compound	symmetry	method	remark	result	observed
Au3Al intermetallic	Pm-3m	DFT-PBEsol	-	mass density 15.57 g/cm^3; mean nearest-neighbour distance 2.856 Å; lattice parameter along the a axis 4.039 Å; average Al-site bond length (12 nearest neighbors) 2.856 Å	-
tin silicide SnSi5	Imm2	DFT-PBEsol	-	mass density 3.245 g/cm^3; mean nearest-neighbour distance 2.385 Å; lattice parameter along the a axis 3.963 Å; b-axis length 11.89 Å; unit-cell parameter c 5.628 Å; average Sn-site bond length (4 nearest neighbors) 2.569 Å	-
yttrium ruthenium boride YRuB	P-62m	DFT-PBEsol	-	mass density 7.662 g/cm^3; mean nearest-neighbour distance 2.497 Å; lattice parameter along the a axis 6.665 Å; unit-cell parameter c 3.393 Å; average Y-site bond length (11 nearest neighbors) 2.785 Å	-
barium titanium lead oxide Ba2TiPbO6	Fm-3m	DFT-PBEsol	-	mass density 7.383 g/cm^3; mean nearest-neighbour distance 2.175 Å; lattice parameter along the a axis 8.257 Å; average Pb-site bond length (6 nearest neighbors) 2.165 Å	-
calcium indium arsenide CaInAs	P3m1	DFT-PBEsol	-	mass density 4.766 g/cm^3; mean nearest-neighbour distance 2.803 Å; lattice parameter along the a axis 4.147 Å; unit-cell parameter c 5.376 Å; average Ca-site bond length (6 nearest neighbors) 3.136 Å	-
bismuth sulfide Bi2S3	R-3m	PBE+D3(BJ)	-	mass density 6.708 g/cm^3; mean nearest-neighbour distance 2.778 Å; lattice parameter along the a axis 4.013 Å; unit-cell parameter c 27.39 Å; average Bi-site bond length (6 nearest neighbors) 2.848 Å	Bi2S3 (Pnma): density 6.82 g/cm³
lithium scandium copper oxide LiScCu2O4	P4/mmm	DFT-PBE	-	mass density 4.789 g/cm^3; mean nearest-neighbour distance 2.027 Å; lattice parameter along the a axis 3.770 Å; unit-cell parameter c 5.929 Å; average Cu-site bond length (4 nearest neighbors) 1.902 Å	-
gallium zinc indium oxide GaZnInO4	R3m	DFT-PBEsol	-	mass density 6.394 g/cm^3; mean nearest-neighbour distance 1.982 Å; lattice parameter along the a axis 3.312 Å; unit-cell parameter c 25.74 Å; average Ga-site bond length (5 nearest neighbors) 1.933 Å	GaZnInO4 (amorphous): density 5.9 g/cm³ (film, X-ray reflectivity)
Pb2SnHgTe4	I4/mmm	DFT-PBEsol	-	mass density 8.256 g/cm^3; mean nearest-neighbour distance 3.105 Å; lattice parameter along the a axis 6.310 Å; unit-cell parameter c 25.14 Å	-
fcc Ni	-	DFT-PBEsol	doubtful	mass density 9.393 g/cm^3; mean nearest-neighbour distance 2.448 Å	density 8.9 g/cm³ (cubic, 293 K)
HgY	Pm-3m	DFT-PBE	-	mass density 9.277 g/cm^3; mean nearest-neighbour distance 3.229 Å; lattice parameter along the a axis 3.728 Å; average Hg-site bond length (8 nearest neighbors) 3.229 Å	a = 3.677 Å (CsCl type)
Ag2TiWO6	R3	DFT-PBE	-	mass density 7.502 g/cm^3; mean nearest-neighbour distance 1.976 Å; lattice parameter along the a axis 5.499 Å; unit-cell parameter c 13.78 Å; average Ag-site bond length (6 nearest neighbors) 2.575 Å	-
Au3CuSn2 intermetallic	Immm	DFT-r2SCAN	-	mass density 12.78 g/cm^3; mean nearest-neighbour distance 2.751 Å; lattice parameter along the a axis 4.025 Å; b-axis length 4.289 Å; unit-cell parameter c 13.43 Å; avg. 1NN shell distance (Au site) 2.873 Å	-
ZnSiN2	P-6m2	DFT-r2SCAN	-	mass density 4.354 g/cm^3; mean nearest-neighbour distance 1.806 Å; lattice parameter along the a axis 3.129 Å; unit-cell parameter c 5.465 Å; average Zn-site bond length (3 nearest neighbors) 1.806 Å	-
lead cadmium selenide PbCdSe2	I4/mcm	DFT-r2SCAN	-	mass density 7.798 g/cm^3; mean nearest-neighbour distance 2.844 Å; lattice parameter along the a axis 7.571 Å; unit-cell parameter c 7.096 Å; average Se-site bond length (2 nearest neighbors) 2.701 Å	-
GeW2	I4/mmm	DFT-PBE	-	mass density 15.59 g/cm^3; mean nearest-neighbour distance 2.734 Å; lattice parameter along the a axis 3.267 Å; unit-cell parameter c 8.788 Å; average Ge-site bond length (14 nearest neighbors) 2.916 Å	-